Crystal & Space group & Method & Mass per unit volume [g/cm3] & Mean nearest-neighbour distance [Å] & Cell length a [Å] & c-axis lattice parameter [Å] & Average Tl-site bond length (6 nearest neighbors) [Å] \\
\hline
rhombohedral TlLaSTe & R3m & r²SCAN & 6.190 & 3.094 & 4.470 & 23.39 & 3.428 \\